Computed values

We ran ΔSCF r²SCAN on OV⁰ (Ge+Ge+Ge cap) in 3C-SiC at strain ε = (+0.3, +0.3, −2)% and found that its photon energy of the ZPL is 1.058 eV.
When hBN with C on B(-1,0) B(0,0) B(1,0) B(1,1) N(-1,-1) N(0,-1) N(1,0) and Be on B(0,1) at (0, +1)% strain is calculated with PBE, the photon energy of the ZPL is 2.540 eV, the electron–phonon coupling strength (Huang–Rhys factor S) is 0.615, the radiative recombination lifetime is 2.74 ns and the T$_{1}$ energy above the ground state is 2.31 eV.
We ran ΔSCF r²SCAN on 3C-SiC:OV⁰ with side C/C/C and strain (%) = (−0.5, −0.5, +0.5) and found that its photon energy of the ZPL is 1.057 eV.
We ran ΔSCF r²SCAN on the diamond NV⁻ center under an applied strain of (0, 0, +1.5)% and found that its photon energy of the ZPL is 1.942 eV.